DFT results

PBEsol predicts that a neutral H interstitial in HfTiN2 (P-6m2) (36-atom cell) has a DOS near EF (about ±0.4 eV) of 0.264 states/eV per atom.

PBE gives triclinic ordered In₀.₅Al₀.₂₅Ga₁.₂₅O₃ (P1) an electron effective mass m* of 0.23 mₑ.

MACE-MPA-0 (machine-learned potential) gives rhombohedral ordered Na₀.₅Li₀.₅Ta₀.₂₅Nb₀.₇₅O₃ (R3) a c44 of 38.30 GPa, a largest normal-mode wavenumber at the simulation cell's Brillouin-zone center of 886.2 1/cm, a Poisson's ratio (Voigt–Reuss–Hill average) of 0.273, a polycrystalline longitudinal sound velocity of 5.550 km/s, a shear sound speed (polycrystalline) of 3.101 km/s and a Debye temperature from elastic constants of 450.0 K.

r²SCAN gives the (0 0 1) facet of cubic TaAl₁₂ (Im3̄) (7.7 Å film) a work function φ of 4.2 eV.

PBEsol predicts that a neutral thallium-on-indium antisite in tetragonal TlInSe₂ (32-atom cell, from the pure elements) has a defect formation enthalpy ΔHf of 1.0 eV.

PBEsol gives Zr substituting for Nb in NbCo2Ni (P4/mmm) (12.5% Zr) a DOS near EF (about ±0.4 eV) of 0.753 states/eV per atom, a total magnetization of the cell of 6.809 μ_B and a largest local magnetic moment (spin contribution) of 0.489 μ_B.

r²SCAN gives tetragonal ordered Sr₀.₅Ca₀.₅Pb₃ (P4/mmm) a cell volume per atom of 31 Å^3/atom.

SevenNet-0 (machine-learned potential) predicts that orthorhombic PtPb₄ (Ccce) has a formation energy per atom of -0.1 eV/atom.